Simulation summary

* (11-20) Cd2HgO3 surface (#166), t_film = 6.8 Å: DFT-HSE06 theoretical smallest direct gap 1.880 eV